With BEEF-vdW, we obtain for tetragonal TiNi4P2 (P4_2/mnm) a mean density of states in a window of roughly ±0.4 eV centred on E_F of 0.800 states/eV per atom.

With GAM, we obtain for a substitutional titanium impurity at the tantalum site (Ti_Ta) in trigonal TaWGe (P31m) (1 in 9) a mean density of states in a window of roughly ±0.4 eV centred on E_F of 0.439 states/eV per atom.

Calculations on a neutral tantalum-on-iridium antisite defect (Ta_Ir) in cubic TaIrCu4 (F-43m) (24-atom cell) with DFT (r2SCAN) yield an average outward displacement of the defect's nearest neighbors of 0.011 angstrom and a largest atomic shift in the host crystal of 0.081 angstrom.

With DFT-PBEsol, we obtain for rhombohedral ordered Cd0.8Zn0.2O (R3m) a mean atomic volume of 15.2 A^3/atom.

With vdW-DF2, we obtain for Fe substituting for V (site 1 of 2) in V5RuGa2 (P-4m2) (1 in 20) a mean density of states in a window of roughly ±0.4 eV centred on E_F of 1.048 states/eV per atom.

With hybrid DFT (HSE06), we obtain for Ag2Ga2STe3 (C2) a bulk modulus K of 47 GPa.

With r2SCAN+rVV10, we obtain for the (101) surface of NbV4Mn5 (P4/mmm) (5.6 Å film) a vacuum work function of 4.03 eV.

Calculations on the (10-11) facet of ilmenite-type zinc metastannate (8.7 Å film) with r2SCAN+D3(BJ)-ATM yield an E_vac − E_CBM of 5.21 eV.